Calculated properties

We ran G0W0@ωB97X-D3(BJ)//ωB97X-D3(BJ) on gaseous MnCp(C2Me2)(CO) (name: (2-butyne)(carbonyl)(cyclopentadienyl)manganese) (remark: not checked against measurements; a ground state's spin is unsure) and found that its binding energy of the occupied level numbered 31 from the HOMO, degenerate sets counted once is 24.8 eV, its binding energy of the occupied level numbered 32 from the HOMO, degenerate sets counted once is 27.0 eV and its binding energy of the occupied level numbered 33 from the HOMO, degenerate sets counted once is 33.3 eV.
We ran G0W0@ωB97X-D3(BJ)//ωB97X-D3(BJ) on gaseous Cu(nacnac)(SMe2) (name: (dimethyl sulfide)(N,N'-dimethyl-2,4-pentanediiminato)copper) (remark: not checked against measurements) and found that its binding energy of the occupied level numbered 31 from the HOMO, degenerate sets counted once is 23.6 eV, its binding energy of the occupied level numbered 32 from the HOMO, degenerate sets counted once is 25.6 eV and its binding energy of the occupied level numbered 33 from the HOMO, degenerate sets counted once is 27.2 eV.